{"formula": "WVS4", "sg": "Pmmn, No. 59", "case": "two-dimensional crystal, 2 layers", "xc": "PBE+SOC", "workfunction [eV]": 5.88}
{"formula": "HfNb2CN2", "sg": "Imm2", "case": "(010) surface, 6.6 Å film", "xc": "PBEsol", "workfunction [eV]": 2.94}
{"formula": "(100) Ti4CN surface", "sg": "C2/m, No. 12", "case": "13.4 Å film", "xc": "PBE", "workfunction [eV]": 3.79}
{"formula": "(11-20) HfZrN2 surface", "sg": "P-6m2, No. 187", "case": "9.4 Å film", "xc": "PBEsol", "workfunction [eV]": 3.86}